Simulation summary

Crystal  Space group  Theory  Incompressibility [GPa]
CdCuOS  P4/nmm  r2SCAN meta-GGA  64